{"compound": "amorphous indium gallium zinc oxide with an atomic ratio of In:Ga:Zn = 1:4:1", "system": "O atom (bonded to 3 Ga; to 4 Ga without the defect; 3.81 Å from the defect) at an O vacancy holding two H (charge 0; as two H on metals; the missing O was bonded to 2 Ga and 1 Zn; nearest metals Ga at 1.8 Å, Ga at 2.4 Å, Zn at 2.6 Å, Ga at 3.0 Å and Ga at 3.6 Å)", "method": "HSE06 on r2SCAN geometries", "remark": "such values missed their lab check; a learned potential made the glass; includes a lasting rearrangement of the glass", "¹⁷O quadrupolar coupling constant C_Q [MHz]": 5.53}
{"compound": "cubic Ta", "space_group": "Im-3m", "system": "S in an interstitial position (S_{i}), under 1 bar each of H2S and H2, if no compound forms", "method": "r2SCAN meta-GGA", "remark": "not checked against measurements; beyond the dilute limit, so only a formal value", "log10 of the equilibrium concentration of dissolved S in atoms per host atom at 100 °C": 0.8, "log10 of the equilibrium concentration of dissolved S in atoms per host atom at 400 °C": -0.7, "log10 of the equilibrium concentration of dissolved S in atoms per host atom at 800 °C": -1.2}
{"compound": "second intermediate of Si–Si bond scission in Si(OH)3–Si(SiH3)3 (Si cluster model) by aqueous HF2⁻", "system": "3 further explicit waters, etchant at 1 mol/L, associative path; at this point: with the bond broken and a new group on the center", "method": "ωB97M-V/SMD//B3LYP-D4", "IAO partial charge of the central Si [e]": 1.99, "partial charge on the leaving silicon from intrinsic atomic orbital analysis [e]": -0.52, "Si-F Wiberg bond order (new bond)": 0.61}
{"compound": "amorphous HfO2 on single-layer MoS2", "system": "O vacancy (charge +2; 4.2 Å into the amorphous HfO2 from the interface; nearest its centre are O at 1.8 Å, Hf at 2.3 Å and Hf at 2.4 Å) in a stack", "method": "PBEsol on HSE06+D3(BJ) geometries", "remark": "atoms' shifts narrowly missed their lab check; one small model of the interface", "defect-induced O 1s BE shift in the initial-state approximation (one atom, 2.8 Å from the defect center) [eV]": 0.15, "defect-induced O 1s BE shift in the initial-state approximation (one atom, 2.9 Å from the defect center) [eV]": 0.39, "defect-induced initial-state O 1s binding-energy shift averaged over 3 atoms 3.1 Å from the defect center (lower-valued of 2 site types at that distance) [eV]": 0.28, "mean initial-state O 1s core-level shift (CLS) in binding energy due to the defect for 2 atoms at 3.1 Å from its centre (higher in value of 2 inequivalent sets there) [eV]": 0.35, "defect-induced O 1s BE shift in the initial-state approximation (one atom, 3.2 Å from the defect center) [eV]": 0.39, "defect-induced Hf 4f BE shift in the initial-state approximation (one atom, 3.3 Å from the defect center) [eV]": 0.27}